DFT results

| Compound | Symmetry | Case | Functional | Result | experiment |
|---|---|---|---|---|---|
| rock-salt KBr | Fm-3m | at 3 GPa | DFT (PBEsol) | cell length a 6.262 Å; density 3.220 g/cc; mean NN distance 3.131 Å; shortest K–neighbor distance in the first coordination shell 3.131 Å; longest K bond length in the first coordination shell 3.131 Å; relative volume change -12.86 % | KBr (NaCl type, Fm-3m) at ambient pressure: a = 6.6 Å (298 K); KBr (rocksalt, Fm-3m) at ambient pressure: density = 2.75 g/cm³ |
| rutile SnO2 | P42/mnm | +1.5% biaxial strain in the (001) plane | PBE+D3(BJ) | strain energy 4.444 meV atom⁻¹; ⟨σ∥⟩ (tension positive) 3.949 GPa | - |